crystal  space group  theory  result
Pu₃RbBr₈  #221  r2SCAN+rVV10  sizes of spin moments (with spin-orbit coupling, Pu) 5.27 μB; net spin moment (with spin-orbit coupling) 16.61 μB per formula unit
PuCuCaS₃  #63  DFT (r2SCAN)  sizes of spin moments (with spin-orbit coupling, Pu) 4.51 μB; net spin moment (with spin-orbit coupling) 4.84 μB per formula unit
WCaBaF₇  #14  r2SCAN+U  sizes of spin moments (with spin-orbit coupling, W) 1.46 μB
FeTl₃O₆  #36  DFT (r2SCAN)  sizes of spin moments (with spin-orbit coupling, Fe) 3.54 μB